| Crystal | Symmetry | Method | Mean atomic volume [A^3/atom] |
|---|---|---|---|
| Pd2AuBr6 | C2/m | r2SCAN+rVV10 | 30.4 |
| Cs2Ac2PuO6 | C2/m | r2SCAN+U | 23.5 |
| Sr2Bi2Se5 | P-3m1 | r2SCAN+rVV10 | 29.7 |
| (B2H4Br2)(H2) | P-1 | r2SCAN+rVV10 | 15.0 |
| Ti4ZnC2 | Cmcm | r2SCAN meta-GGA | 12.9 |
| Rb4Pa3US12 | Im-3m | r2SCAN+rVV10 | 28.5 |
| ScInTeSe | R3m | r2SCAN+rVV10 | 27.8 |
| BaSrAu2Sb2 | P-3m1 | r2SCAN+rVV10 | 29.1 |